DFT results

Within PBE0-D3(BJ) on r2SCAN+rVV10 geometries, one triplet O2 molecule in amorphous As2Se3 (at one cell's bottleneck, centred 1.95 Å from the nearest atom of the undisturbed glass, closest contact O to As 2.74 Å) (remark: not checked against measurements; a learned potential made the glass; the search can miss sites where the gas takes an electron or reacts; the top is approximate, as no saddle converged) is found to have an Ea for permeation (highest transition state on the easiest route through the glass vs. the free gas) of 0.79 eV and an Ea for diffusion (highest transition state on the easiest route through the glass vs. the most stable site) of 0.88 eV.
Within HISS, substitutional Ag on the Ga site (Ag_Ga) in GaP (overall spin moment 2 μB when the defect charge is 0, 1 μB when it is -1) (remark: the spin is unsure; such barriers missed their lab check, and real ones can be far lower) is found to have an Eb (Marcus), hole capture, q = -1 of 0.27 eV.
The ligand transfer F* + SOCl2 → Cl* + SOFCl, which hands Cl to the added Al atom (originally bonded to 5 F) on α-AlF3 (01-12) surface with one additional AlF3 unit on it (1.92 nm² slab cell) was studied in transition-state theory on ωB97M-V//r2SCAN+rVV10 (remark: r2SCAN+rVV10 missed its lab check on barriers; a lower path may exist; the barrier may be largely the molecule's release from another site), where its log10 r (r in s⁻¹ per free site) from the gas phase at 1 Torr, 350 °C equals -8.1, its log10 of the kinetic constant in s⁻¹ for the adsorbed molecule passing over the barrier at 150 °C equals -17.9, its log10 of the kinetic constant in s⁻¹ for the adsorbed molecule passing over the barrier at 250 °C equals -11.9 and its log10 of the kinetic constant in s⁻¹ for the adsorbed molecule passing over the barrier at 350 °C equals -7.9.
Interstitial Ni diffusion in VN (space group P-6m2, hexagonal) was studied in DFT (r2SCAN), where its QTAIM charge of Ni in the ground-state configuration equals -0.06 e, its Ni magnetic moment in the lowest-energy configuration equals 0.13 μB, its ΔV_rel (ground state) equals 14.7 Å3, its shortest Ni-N distance in the lowest-energy state equals 1.76 Å and its shortest Ni-V distance in the lowest-energy state equals 2.20 Å.
Within r2SCAN+rVV10, an isolated AlN(110) slab of 10 cation planes built from the B1 (Fm-3m) phase (2×2 surface unit cell, area 46 Å², HF adsorbed on both sides, 2 on each) (remark: not checked against measurements) is found to have an average bond length in cation layer 1 from the surface (averaged over both surfaces) of 1.886 Å, an average bond length in cation layer 2 from the surface (averaged over both surfaces) of 2.003 Å, an average bond length in cation layer 3 from the surface (averaged over both surfaces) of 2.014 Å, an average bond length in cation layer 4 from the surface (averaged over both surfaces) of 2.014 Å and an average bond length in cation layer 5 from the surface (averaged over both surfaces) of 2.015 Å.
Within r2SCAN with HSE06 band edges, O at an interstitial site (O_i) in InAl7N8 (space group Cm, monoclinic) (ordered compound, μi set to the pure elements) (remark: a lower state may be missing; not checked against measurements) is found to have an energy of defect formation with the Fermi level at the gap centre of 0.47 eV.
Within PBE0-D3(BJ)//ωB97X-D3(BJ), the reactant complex of the gas-phase abstraction Ru(cymene)(chd) + CH3 → Ru(cyclo[CH2CHCHCHCHCH])(cymene) + CH4 (doublet; chd: 1,3-cyclohexadiene, cymene: p-cymene) (remark: not checked against measurements) is found to have an enthalpy change from the free reactants at 298 K of -5.6 kJ/mol.
Within DFT (r2SCAN), an In atom (bonded to 5 O; 3.44 Å from the defect) at an O vacancy holding two H (charge +2; as one H on metal and a hydroxyl; the missing O was bonded to 4 Zn; nearest metals Zn at 1.9 Å, Zn at 1.9 Å, Zn at 2.0 Å, Zn at 2.0 Å and Ga at 3.6 Å) in amorphous In-Ga-Zn oxide (In:Ga:Zn = 5:1:6) (remark: not checked against measurements; a learned potential made the glass; without the cell's charged background, about 0.2 eV higher per unit of positive charge; with the core hole its sign may differ) is found to have an initial-state chemical shift of the In 1s binding energy from its mean in the defect-free film of 0.07 eV and an initial-state In 1s core-level shift (CLS) from the same atom's binding energy in the pristine structure of 0.09 eV.
Within r2SCAN+rVV10, the polar Pca2₁ phase of HfO2 with 6.25 cat.% Sr and 6.25 cat.% Mo (fully relaxed (zero stress), one Hf28Sr2Mo2O64 SQS realization, single ferroelectric domain, Voigt axes 1 ∥ long lattice vector and 3 ∥ P counted from fluorite) is found to have a frozen-ion piezoelectric stress coefficient e33 of 0.61 C m⁻², an e33^int of -2.43 C m⁻² and a clamped-ion elastic stiffness C33 of 443 GPa.
Within HSE06 (partly with r2SCAN force constants) + T-matrix and Boltzmann transport, substitutional Hf on the Al site (Hf_Al) in α-Al2O3 (defects of charge -1, no scattering by free electrons or holes, mean over crystal directions) (remark: the same calculation in r2SCAN missed its lab check on dopants that give free carriers; the defect's scattering is probably a little low; may not be converged in the phonon mesh) is found to have a n_defect for a 10% reduction in κL at 300 K of 1e+19 cm^-3 and a n_defect for a 50% reduction in κL at 300 K of 1.8e+20 cm^-3.
Within r2SCAN on r2SCAN+rVV10 geometries, a surface Al atom (bonded to H and 6 Al; 0.3 Å above the adsorbate-free surface's top heavy atom) beside the adsorbed product of the step SiH3* → SiH2* + H* (earlier: SiH4 dissociates at its bond to H) on clean Al(111) surface (adsorbate coverage of 0.91 per nm²) (remark: the product may have lower forms) is found to have a Q_Bader of Al (ground state) of 0.92 e and an atoms-in-molecules (AIM) charge on Al with the core vacancy present and its charge counted of -0.47 e.
the reaction Ni(CH2CHCH2)2* → Ni(CH2CHCH2)* + CH2CHCH2* on Ni-terminated δ-Ni2Si(100) (axes b < a < c) precovered with 7.6 H per nm² (slab cell with a surface area of 1.05 nm²) was studied in rev-vdW-DF2, where its d(Ni–C) at the transition state for the bond being cleaved equals 2.35 Å, its TS imaginary mode frequency with a frozen slab (absolute value) equals 123 cm⁻¹, its net QTAIM charge on the adsorbate in the transition state equals -0.18 e and its ZPE correction to the forward barrier equals -0.02 eV.
Within DFT (LDA), rutile TiO2 with 1 S for O in 16 formula units (stress-free, space group Fmm2, the ideal rutile cell's axes a ≤ b, single domain at 0 K and fixed strain) (remark: the same calculation in r2SCAN+rVV10 missed its lab check; the rutile cell can't hold a distortion that may lower it; the cell is polar, so this may be a frozen ferroelectric's response; undoped rutile TiO2 comes out much too soft) is found to have a dielectric constant along c between fields of ±1 MV/cm of 268, an induced polarisation along the c axis at 1 MV/cm of 23.67 μC cm⁻² and an energy-storage density W at E = 1 MV/cm (E ∥ c) of 10.01 J/cm³.
Within DFT (r2SCAN), an O atom (of a hydroxyl; neighbours In at 2.15 Å (which has 6 O), In at 2.16 Å (5 O); H at 1.005 Å; 1.01 Å from the defect) at interstitial H (charge +1; as a hydroxyl; nearest metals Zn at 2.2 Å, In at 2.5 Å, In at 2.7 Å, Zn at 2.8 Å and Zn at 2.9 Å) in amorphous In-Zn oxide (In:Zn = 1:2) (remark: not checked against measurements; a learned potential made the glass; without the cell's charged background, about 0.2 eV higher per unit of positive charge; with the core hole its sign may differ) is found to have an initial-state chemical shift of the O 1s binding energy from its mean in the defect-free film of 0.11 eV and an initial-state O 1s core-level shift (CLS) from the same atom's binding energy in the pristine structure of 0.52 eV.
La interstitial in a-TaC (inserted into the largest voids, then relaxed, average over sites) was studied in RPBE on r2SCAN geometries (remark: the same calculation in r2SCAN missed its lab check; a learned potential made the glass; some hops end in hardly any well; the glass settled further at some sites; other atoms move most in some hops; some hops don't start from their lowest state; single hops understate the barrier to diffusion), where its minimum migration energy for one hop equals 2.11 eV.
OOH adsorbed on Ru(0001) precovered with 2.9 CH2CHCH2 per nm² (1.02 nm² cell) was studied in RPBE//rev-vdW-DF2 (remark: the same calculation in rev-vdW-DF2 missed its lab check on clean surfaces; an adsorbed state may be short-lived), where its formation energy relative to H2O(g) and H2(g) equals 3.78 eV.
perovskite SrZrO3 with 1 Sc for Zr and 1 Nb for Zr in 8 formula units (lowest arrangement found, stress-free, space group P-1, pseudocubic axes a ≤ b ≤ c) was studied in DFT (PBEsol) (remark: the same calculation in r2SCAN+rVV10 missed its lab check; its force constants are noisier than usual), where its frequency of the soft mode polarized along a equals 117 cm⁻¹, its frequency of the b-polarised soft phonon equals 101 cm⁻¹, its polar soft-mode frequency ωSM along c equals 101 cm⁻¹, its soft-mode dielectric strength normalised to the sum over all polar phonons (E ∥ a) equals 0.16, its soft-mode fraction of the ionic dielectric constant along b equals 0.10 and its soft-mode dielectric strength normalised to the sum over all polar phonons (E ∥ c) equals 0.11.
Within PBEsol on r2SCAN geometries, an interstitial Ti atom in amorphous hydrogenated silicon carbonitride, a-SiCN:H, containing 39 at.% H (in the 0 charge state, mean over the most stable site of each cell) (remark: not checked against measurements; the glass is a bond-switching model; this method may prefer other sites) is found to have an insertion energy relative to bulk Ti of 0.65 eV and a dissolution energy with respect to a free Ti atom of -5.17 eV.
Within rev-vdW-DF2, the band of the bend of CH bonded to two C and Ir (the 2nd highest in wavenumber of 5 such; one mode per cell) at the reacting site after the step RuCp2 → Ru(C5H5)* + C5H5* on clean Ir(111) surface (1.0 nm² per periodic cell) (remark: such values missed their lab check in r2SCAN+rVV10; the product may have lower forms) is found to have a harmonic frequency ω of 1218 cm⁻¹.
the elementary step Si2Cl6* → 2 SiCl3* on a NbSi2(10-12) slab with Si termination and 6.5 CH3/nm² precoverage (slab cell with a surface area of 1.53 nm²) was studied in optB88-vdW//rev-vdW-DF2 (remark: the same calculation in rev-vdW-DF2 missed its lab check on clean surfaces' barriers; the surface itself rearranges; the layer rearranges into a higher form than its reference, and a lower one may exist; may include a further rebuilding of the surface; the clean surface's value is doubtful; further bonds break past the saddle; it binds differently on the clean surface), where its coverage-induced shift of the transition-state energy from its clean-surface value, both relative to the gas phase equals 1.35 eV.
Within r2SCAN+rVV10, a wurtzite-structured Al0.75Y0.25N(0001) thin film with zirconium (0001) top and bottom electrodes shorted together (hcp zirconium contacts strained to fit a film 8 cation layers thick, ordered alloy with the less common cation in zigzag chains, single polarization domain) (remark: the same calculation in HSE06 missed its lab check; an interface reacted; a band edge is near the Fermi level in r2SCAN+rVV10, so carriers may spill into the film) is found to have a φBn at the interface where P points from the electrode into the film of 0.22 eV, an EC − EF at the interface that the polarisation points towards of 1.45 eV, a hole injection barrier at the electrode from which the polarization points away of 3.06 eV and a depth of the valence-band maximum below the electrode Fermi level (P toward the interface) of 1.83 eV.
Within DFT (r2SCAN), the Li–vacancy complex (Li_Zn–V_Se) in ZnSe (charge +1, atom: Se with 3 Zn at 2.41 to 2.43 Å and 1 Li at 2.42 Å, 2.4 Å from the defect) is found to have a QTAIM atomic charge of Se in the ground state of -0.93 e and a change in Se Bader charge relative to the perfect crystal of -0.13 e.
An O atom (bonded to 2 Ga and 1 Zn; 1.61 Å from the defect) at an O vacancy (charge +2; the missing O was bonded to 3 Ga; nearest metals Ga at 1.5 Å, Ga at 2.0 Å, Ga at 2.8 Å, Ga at 3.0 Å and Ga at 3.4 Å) in amorphous Ga-Zn-O with Ga:Zn = 5:1 was studied in DFT (r2SCAN) (remark: not checked against measurements; a learned potential made the glass; without the cell's charged background, about 0.2 eV higher per unit of positive charge; with the core hole its sign may differ), where its initial-state chemical shift of the O 1s binding energy from its mean in the defect-free film equals -0.43 eV and its initial-state O 1s core-level shift (CLS) from the same atom's binding energy in the pristine structure equals 0.00 eV.
A Ga atom (bonded to 4 O; 3.90 Å from the defect) at an O vacancy holding one H (charge -1; as H on metal; the missing O was bonded to 1 In and 2 Ga; nearest metals In at 1.8 Å, Ga at 1.8 Å, Ga at 2.4 Å, Zn at 2.8 Å and In at 2.9 Å) in amorphous mixed oxide of indium, gallium and zinc in the atomic proportions 2:3:1 was studied in DFT (r2SCAN) (remark: not checked against measurements; a learned potential made the glass; metals trap two of the electrons, and in HSE06 such forms are almost never as stable as charge +1; without the cell's charged background, about 0.2 eV higher per unit of positive charge; with the core hole its sign may differ), where its initial-state chemical shift of the Ga 1s binding energy from its mean in the defect-free film equals 0.07 eV and its initial-state Ga 1s core-level shift (CLS) from the same atom's binding energy in the pristine structure equals 0.01 eV.
Within HISS, a near-interface Ge dangling bond with three Ge back-bonds at SiO2/Ge(001) (1.1 Å into the Ge from interface 2, total charge 0, reaction: Ge• + HF → Ge-F + H) (remark: one path at one site in one model; not checked against measurements) is found to have a ΔE = E_final − E_initial of 1.77 eV.
the aqueous cleavage of the Zr-O bond of ZrF3-OZr(OH)3 (a cluster model of ZrO2) by H2O2 (keeping its O-O bond) (3 further explicit waters, etchant at 1 mol/L, a path on which the metal first binds the new group) was studied in PBE0-D3(BJ)/SMD//B3LYP-D4 (remark: this method missed its lab check; includes the metal's uptake of water; the metal may hold too few waters; forms with a further bridge, which can be much lower, were left out), where its ΔG‡ of TS4 (Zr–O bond scission) measured from the separated reactants at 25 °C equals -47.2 kJ/mol.
SiHCl3* → SiHCl2* + Cl* on a CoSi(100) slab (Co/Si-terminated) with a preadsorbed EtCp coverage of 1.9 nm⁻² (slab cell with a surface area of 1.56 nm²) was studied in rev-vdW-DF2 (remark: this method missed its lab check on clean surfaces' barriers; it may split as it lands; DFT didn't follow the whole path), where its forward activation barrier from the adsorbed reactant equals 0.22 eV.
An F atom (in C5H4F3O2, which has no bond to the surface; bonded to C; one of 3 alike) of reacted trifluoroacetylacetone (enol) (split into C5H4F3O2 (with no bond to the surface) and H (on N)) on β-Si3N4(0001) with 6.0 NH2 and 6.0 NH per nm² (coverage 0.67 per nm²) was studied in r2SCAN ΔSCF on r2SCAN+rVV10 geometries (remark: its lab check passed, but had no case like this; other products may be lower), where its BE(F 1s) relative to E_vac of the surface prior to adsorption (single-line experimental calibration) equals 691.83 eV.
an extra V atom in amorphous TiB2 (relaxed from the largest voids, mean over sites) was studied in RPBE on r2SCAN geometries (remark: the same calculation in r2SCAN missed its lab check; a learned potential made the glass; the glass settled further at some sites; other atoms move most in some hops; some hops don't start from their lowest state; single hops understate the barrier to diffusion), where its minimum migration energy for one hop equals 2.15 eV and its saddle-point solution energy of the lowest-barrier hop vs. bulk V equals 1.11 eV.
The Li–Ti complex (Li_Ga–Ti_Ga) in β-Ga2O3 (charge 0, spin 1/2, on the Ga site with 4 O at a mean 1.84 Å and the Ga site with 6 O at a mean 2.00 Å, about C1 symmetry, nucleus: O with 3 Ga at 1.85 to 2.00 Å, 2.51 Å from the atom with the most spin) was studied in r2SCAN on HSE06 geometries (remark: in a test radical the isotropic part was over 25% off the all-electron value), where its isotropic ¹⁷O hyperfine constant A_iso equals -38.4 MHz and its axial component of the ¹⁷O hyperfine tensor, (A∥ − A_iso)/2 equals -27.5 MHz.
Within optB86b-vdW on r2SCAN geometries, vacancy-assisted Ca migration in ZrN (space group Fm-3m, cubic) (Zr sublattice, paired with V_Zr, rich limits at the elemental references or the onset of spontaneous vacancy formation, other compounds not considered) (remark: the same calculation in r2SCAN missed its lab check; diffusion in real samples may be far faster) is found to have an activation energy for diffusion including vacancy formation in the zirconium-rich limit of 7.31 eV and an activation energy for diffusion including vacancy formation in the nitrogen-rich limit of 4.49 eV.
Within DFT (r2SCAN), substitutional Ir on the In site (Ir_In) in InP (charge state +2) (remark: such values missed their lab check, which had only other elements; one k-point can split like atoms by about 0.3 eV) is found to have a P 2p binding-energy shift from the defect-free crystal in the initial-state approximation (average of 4 atoms 2.3 Å from the defect center) of 1.22 eV, an In 3d binding-energy shift from the defect-free crystal in the initial-state approximation (average of 8 atoms 4.1 Å from the defect center) of 0.51 eV and an In 3d binding-energy shift from the defect-free crystal in the initial-state approximation (average of 3 atoms 4.2 Å from the defect center) of 0.52 eV.